Computed values

Calculations on CaF₂ (#12) with r2SCAN yield a shear modulus of 21 GPa and a Young's modulus of 53 GPa. In experiments on CaF2 (Fm-3m), the Young's modulus is 111 GPa (polycrystal, conventional grain size). In experiments on CaF2 (cubic, Fm-3m), the shear modulus is 42 GPa (polycrystal, 293 K). With r2SCAN+rVV10, we obtain for AlZn₂Au₄Ag (#123) a shear modulus of 26 GPa and a Young's modulus of 73 GPa. Calculations on CuMn2O4 (P-1) with r2SCAN+U yield a shear modulus of 46 GPa and a Young's modulus of 125 GPa. With r2SCAN, we obtain for Mo₄Nb₄Sr₃Na₂K₃O₂₄ (#5) a shear modulus of 106 GPa and a Young's modulus of 268 GPa. Calculations on B₆O₃N₄ (#43) with r2SCAN yield a shear modulus of 47 GPa and a Young's modulus of 120 GPa. With r2SCAN, we obtain for FeTh (#63) a shear modulus of 23 GPa and a Young's modulus of 62 GPa. Calculations on Zr2IrPtGeSb (Pmm2) with r2SCAN yield a shear modulus of 70 GPa and a Young's modulus of 184 GPa. Calculations on V3SeF7 (C2/c) with r2SCAN+U yield a shear modulus of 29 GPa and a Young's modulus of 75 GPa. Calculations on Li2Ti3VN6 (Pm) with r2SCAN yield a shear modulus of 78 GPa and a Young's modulus of 198 GPa. With r2SCAN, we obtain for Mn₈Ca₃NaSi₈ (#123) a shear modulus of 54 GPa and a Young's modulus of 128 GPa. With r2SCAN+rVV10, we obtain for Bi₂B₆O₉ (#150) a shear modulus of 27 GPa and a Young's modulus of 66 GPa. Calculations on InCsO₂ (#122) with r2SCAN yield a shear modulus of 17.8 GPa and a Young's modulus of 47.7 GPa.